Calculated properties

Crystal	Symmetry	Case	Functional	Remark	Result
2×1-reconstructed Ge(001), otherwise H-terminated	-	reaction BCl3(g) → BCl2* + Cl* (dissociative adsorption) at the two atoms of one dimer (bare Ge and bare Ge), slab model with a 2.56 nm² lateral cell	r²SCAN+rVV10	not checked against measurements	adsorption energy before reaction (negative if bound) -0.74 eV; reaction energy (from the separated reactants to the product) -1.61 eV
amorphous In-Ga-Zn oxide (In:Ga:Zn = 2:3:1)	-	Zn atom (bonded to 4 O at 1.91 to 1.97 Å), defect-free, quenched sample 7	r²SCAN with semicore states	such values missed their lab check; a learned potential made the glass; the sign means little, as η is near 1	quadrupole coupling C_Q of ⁶⁷Zn -15.7 MHz
m-hafnium dioxide	-	(Sc_Hf–Ti_Hf) defect complex, charge 0, spin 1/2, about C1 symmetry, nucleus: Hf with 7 O at 2.03 to 2.22 Å, 2.15 Å from the atom with the most spin	PBEsol on HSE06 geometries	a lower, rearranged state exists; the isotropic part lacks core polarization	isotropic ¹⁷⁷Hf hyperfine coupling a -12.3 MHz; axial ¹⁷⁷Hf hyperfine coupling b (A∥ = a + 2b) -0.32 MHz
substitutional C on an O site near the amorphous SiO2/amorphous InGaZnO4 interface	-	depth in a-InGaZnO4 = 6.7 Å, relative to interface 2	HISS	one site in one model; the glass itself may hold the carrier; includes a wider rearrangement of the stack; an unsure charge correction; its depth differs with its charge; the same calculation in HSE06 missed its lab check	transition level above valence band of amorphous InGaZnO4 (+6/+4) 3.15 eV
gallium(III) nitride (GaN)	-	(Ca_Ga–Ga_i) defect complex, ground-state structure at each charge state q	HSE	not checked against measurements	lowest principal value of the elastic dipole (positive if it expands the crystal) (charge 0) 26.1 eV; middle principal value of the elastic dipole (positive if it expands the crystal) (charge 0) 35.4 eV; highest principal value of the elastic dipole (positive if it expands the crystal) (charge 0) 49.3 eV
Y/V co-substituted Pca2₁ HfO2 (Y on 3.12% of cation sites, V on 3.12% of cation sites)	-	no applied stress, one quasirandom Hf30YVO64 supercell, single-domain homogeneous reversal by way of the T phase (P4_2/nmc)	r²SCAN	the same calculation in r2SCAN+rVV10 missed its lab check; the tetragonal structure is distorted; real films switch at far lower fields	intrinsic coercive field from the path's steepest slope (forward) 18.0 MV/cm; intrinsic coercive field from the path's steepest slope (backward) 14.3 MV/cm
SiO2/Si(111)	-	O atom (bonded to 2 Si at 1.62 to 1.66 Å with an angle of 135°; 3.5 Å from the defect's centre; 0.5 Å into the amorphous SiO2 from the interface) at a Si dangling bond (backed by three Si, a centre of the Pb family) (charge -1; 0.7 Å into the Si from the interface) in a stack	HSE06 ΔSCF	atoms' shifts narrowly missed their lab check; one small model of the interface	core-level O 1s binding-energy shift (relative to the mean line inside the amorphous SiO2 without the defect) -1.56 eV
ordered Ga0.5Al0.5Sb	P-4m2	point defect Na_i, chemically ordered alloy	r²SCAN+rVV10	-	Bader charge of the Na atom (defect charge +1) 0.80 e
adsorbate-free Mo(110)	-	N atom (bonded to 2 C and Zr, and to Mo of the surface; one of 3 alike) of intact adsorbed ZrCp(NMe2)3, adsorbed at a surface density of 0.89 × 10¹⁴ per cm²	PBEsol ΔSCF on r²SCAN+rVV10 geometries	not checked against measurements	core-level N 1s binding-energy shift (relative to N bonded to 2 C and Zr in gaseous ZrCp(NMe2)3, a mean over 3 such atoms, after adding the adsorbate-free surface's work function) 0.70 eV
(101) surface of α-cristobalite SiO2 with 4.9 Q³ silanols per nm²	-	reaction O-AlMe(OiPr)* + H2O → O-AlMe(OH)* + iPrOH (co-reactant's ligand exchange; following O-H* + AlMe2(OiPr) → O-AlMe(OiPr)* + CH4; the grafted Al is bonded to one O and one OH of the surface), simulation box cross-sectional area: 1.63 nm2	HSE06-D3(BJ)//r²SCAN+rVV10 with a ωB97M-V cluster correction	not checked against measurements	reaction energy (from the separated reactants to the separated products) 0.54 eV; reaction energy (from the separated reactants to the adsorbed products, before desorption) -0.70 eV; desorption energy of the gaseous product 1.24 eV
the reaction Al(CH3CH(CH2)CH3)(Me-amd)* → Al(Me-amd)* + CH3CH(CH2)CH3* on Al-terminated Ni2Al3(10-11)	-	Me-amd: N,N'-dimethylacetamidinate	RPBE//rev-vdW-DF2	this method puts whole depositions too far uphill	reaction energy (each species adsorbed separately) 0.42 eV
AlN(10-10) with NH2 and H coadsorbed on all surface Al and N sites, respectively (one per site)	-	reaction N-AlH2(NMe3)* + NH3 → N-AlH(NH2)(NMe3)* + H2 (co-reactant's ligand exchange; following N-H* + AlH3(NMe3) → N-AlH2(NMe3)* + H2; the grafted Al is bonded to one N and two NH2 of the surface), simulation box cross-sectional area: 0.93 nm2	transition-state theory on r²SCAN+rVV10	this method missed its lab check on barriers	log10 of the rate constant of crossing the barrier in s⁻¹ (from the adsorbed state, 300 °C) 5.7; log10 of the rate constant of crossing the barrier in s⁻¹ (from the adsorbed state, 400 °C) 6.7
bare Pd(111) substrate	-	ordered monolayer of the carboxylic acid C19H38O2 (R-COOH → RCOO* + ½ H2, R = octadecyl), coverage 4.36 molecules nm⁻², 2 per surface cell	BEEF-vdW on rev-vdW-DF2 geometries	not checked against measurements; r2SCAN+rVV10's magnetism here may be an artefact	reaction energy per molecule (from the uncoated surface and the gas, negative if favourable) -1.13 eV; work function of the uncoated surface 5.47 eV
otherwise H-covered Si(001)-2×1	-	those unreacted Ge-H bonds that were held in place (1 per cell) around the step GeH3* → GeH* + H2(g) (at the two atoms of one dimer (Ge-GeH3 and Ge-H)), 2.4 nm² cell	finite-field PBEsol	not checked against measurements; the product may have lower forms; each bond is taken as a local mode	summed infrared intensity of their stretches (after the step, field normal to the surface) 19 km/mol
amorphous In-Ga-Zn-O (In:Ga:Zn = 2:1:3)	-	O atom (bonded to 4 In; 2.71 Å from the defect) at an O vacancy holding one H (charge -1; as H on metal; the missing O was bonded to 2 In and 2 Zn; nearest metals In at 2.2 Å, In at 2.3 Å, Zn at 2.4 Å, Ga at 2.9 Å and Zn at 3.0 Å)	HSE06 on r²SCAN geometries	such values missed their lab check; a learned potential made the glass; it may ionize in a larger cell; metals trap two of the electrons, and in HSE06 such forms are almost never as stable as charge +1; the sign means little, as η is near 1	quadrupole coupling C_Q of ¹⁷O -2.40 MHz
β-Ga2O3	C2/m	K on Ga's site, charge -1, spin 1/2, on the Ga site with 6 O at a mean 2.00 Å, about C1 symmetry, nucleus: Ga with 4 O at 1.81 to 1.91 Å, 1.91 Å from the atom with the most spin	r²SCAN on HSE06 geometries	this charge is never the stable one; the isotropic part lacks core polarization; in a test radical the isotropic part was over 25% off the all-electron value	isotropic ⁶⁹Ga hyperfine coupling a -73.1 MHz; axial ⁶⁹Ga hyperfine coupling b (A∥ = a + 2b) 1.58 MHz
surface reaction IrH(CO)4_ads → Ir(CO)4_ads + H_ads on Ir(111) with 7.8 × 10¹⁴ cm⁻² of preadsorbed O	-	slab area 1.03 × 10⁻¹⁴ cm² per cell	harmonic transition-state theory on r²SCAN+rVV10//rev-vdW-DF2	the same calculation in rev-vdW-DF2 missed its lab check on clean surfaces' barriers; the layer rearranges into a higher form than its reference, and a lower one may exist; may be too fast, as any rise to the separated fragments isn't counted	log10 of the reaction probability per collision from the gas (300 °C, if the layer doesn't block it) 0.0
an N vacancy near the interface of SiO2 on GaN(1-100)	-	1.7 Å into the GaN from interface 1, at a site bonded to 4 Ga	HSE	one site in one model; one charge is only metastable; the defect moves or rebonds away from this site; this method missed its lab check; includes rebonding	vertical level above valence band of GaN (charge 0 to +1) 1.86 eV; relaxation energy after the vertical transition (charge 0 to +1) 2.10 eV; mass-weighted displacement ΔQ between the charge states (+1/0) 11.9 amu^½ Å
N vacancy near the interface of pseudomorphic Al0.25Ga0.75N on GaN(0001)	-	1.6 Å into the Al0.25Ga0.75N from interface 2, the N face, (000-1), of GaN against Al0.25Ga0.75N	HISS	one site in one model; the same calculation in HSE06 missed its lab check	transition level above valence band of GaN (+3/+1) 0.86 eV; transition level above valence band of GaN (+1/0) 3.61 eV; transition level above valence band of GaN (0/-1) 3.78 eV
rhodium aluminide (RhAl)	Pm-3m	germanium diffusing by the vacancy mechanism, on the Al sublattice, in a pair with one Al vacancy	RPBE on r²SCAN geometries	the same calculation in r2SCAN missed its lab check; an upper bound	activation energy of diffusion at a fixed vacancy concentration 1.68 eV
a-In-Ga-O (cation ratio In:Ga = 1:1)	-	mean spectrum of 8 random O atoms, sample 8, generated by quenching, no defect introduced, smeared by 1 eV, energy axis anchored to the peak position measured for ZnO	LAK with a full core hole on r²SCAN geometries	such values missed their lab check; a learned potential made the glass	onset of the O K-edge absorption (where the cross-section reaches 0.25 Mb) 532.34 eV; centroid of the O K-edge absorption (over 528 to 548 eV) 538.63 eV; peak energy of the O K-edge absorption (1st of 2 peaks) 534.5 eV; peak energy of the O K-edge absorption (2nd of 2 peaks) 537.9 eV
intermediate 2 of the aqueous SiF3-N(CH3)2 + HF reaction (Si-N bond breaking, cluster model of SiCN)	-	3 further explicit waters, etchant at 1 mol/L, associative path; at this point: adduct	B3LYP-D4/C-PCM	-	Si-N distance (bond to the leaving group) 1.926 Å
Ga(C2H5)(OH)2 + H2O → Ga(OH)3 + C2H6 (gas-phase protonolysis)	-	-	transition-state theory with Eckart tunneling on PW6B95-D3(BJ)//ωB97X-D3(BJ)	the same calculation in ωB97M-V missed its lab check on rates	log10 of the rate constant in cm³ molecule⁻¹ s⁻¹ (100 °C, high-pressure limit) -23.3; log10 of the rate constant in cm³ molecule⁻¹ s⁻¹ (200 °C, high-pressure limit) -21.3; log10 of the rate constant in cm³ molecule⁻¹ s⁻¹ (300 °C, high-pressure limit) -19.9; log10 of the rate constant in cm³ molecule⁻¹ s⁻¹ (400 °C, high-pressure limit) -18.9
amorphous In-Ga-Zn-O (In:Ga:Zn = 10:1:1)	-	In atom (bonded to 6 O at 2.01 to 2.40 Å), non-defective cell, melt-quench realization 7	r²SCAN with semicore states	such values missed their lab check, which had only other elements; a learned potential made the glass	quadrupole coupling C_Q of ¹¹⁵In 264 MHz